Calculations on U6Fe16Si7C (Fm-3m, no. 225) with DFT-r2SCAN yield an absolute local spin moment on U including SOC of 1.62 Bohr magnetons, an absolute local spin moment on C including SOC of 0.24 Bohr magnetons and a total spin moment (SOC included) of 22.89 μB per formula unit. Calculations on Tl5I3Br2 (C2/m) with r2SCAN+rVV10 yield a principal EFG component Vzz at the Br site of -2.07 ×10²¹ V/m², a Br-site field-gradient asymmetry parameter of 0.10, an absolute value of eQV_zz/h at the bromine nucleus of 15.5 MHz and a frequency of the uppermost Br NQR line of 7.75 MHz. With DFT-r2SCAN, we obtain for double perovskite Ca2GaTaO6 a density-of-states mass of conduction electrons of 2.0 m_0, an effective DOS Nc (T = 300 K) of 7e+19 cm^-3, a gap to the next-higher conduction band of 0.00 eV, a hole effective mass of 4.8 m_0, a density of states effective mass of holes of 9.8 m_0 and a hole effective density of states (Nv) at room temperature of 7.7e+20 cm^-3. Calculations on BaMg2Pb2 (P4/nmm, no. 129) with DFT-r2SCAN yield an intensity reflection coefficient at 450 nm of 58 %, an intensity reflection coefficient at 550 nm of 52 %, an intensity reflection coefficient at 633 nm of 45 % and an intensity reflection coefficient at 650 nm of 44 %.